Calculated properties

A surface Hf atom (bonded to 6 O, and to O of the adsorbate; 1.8 Å below the adsorbate-free surface's top heavy atom) beside intact adsorbed tBuCOOH on monoclinic HfO$_{2}$(-111) hydroxylated to 2.3 bridged and 2.3 terminal OH groups/nm² (areal coverage of 0.76 per square nanometer) was studied in PBEsol ΔSCF on r2SCAN+rVV10 geometries (remark: its lab check passed, but had no case like this; at best metastable, as a reacted form is lower; less sure for a transition metal in a compound), where its XPS chemical shift of Hf 4f7/2 from the substrate component equals 0.19 eV.